Q: What does rev-vdW-DF2 give for In substituting for Sb in Ca2Pd6Sb3 (P31m) (1 in 9)?
A: The density of states within about 0.4 eV of the Fermi energy is 0.436 states/eV per atom.

Q: What does GGA-PBEsol give for ordered Sc3AsSe1.5S0.5 (C2, no. 5)?
A: The longitudinal sound speed in the polycrystalline material is 5.786 km s⁻¹, the polycrystalline shear wave velocity is 3.321 km s⁻¹ and the θ_D from the mean sound velocity is 409.6 K.

Task: estimate the RPA@r²SCAN result for BaSbAsP (C2, no. 5).
Answer: heat of formation -0.7 eV per atom

Task: estimate the r²SCAN result for LaCoBN (P4/nmm).
Answer: density of states within about 0.2 eV of the Fermi energy 0.220 states/eV per atom

Q: What does HSE give for lanthanum diantimonide(010) surface (P21/c, no. 14) (film thickness 14.5 Å)?
A: The calculated E_gap is 0.0 eV.
Measurements on bulk LaSb2 (Cmce) find a band gap of 0 eV (a metal, no gap).

Q: What does HSE give for ordered Ge0.75Si0.25 (P21/m, no. 11)?
A: The heat of formation is 0.0 eV per atom.

Q: What does optB88-vdW give for LaAu2Ag2(101) surface (I4/mmm, no. 139) (film thickness 11.5 Å)?
A: The surface energy γ is 1.2 J m-2.

Task: estimate the r²SCAN+rVV10 result for a neutral S vacancy in Cs2Al2P2S (C2/m) (35-atom cell, from the pure elements).
Answer: E_f 3.9 eV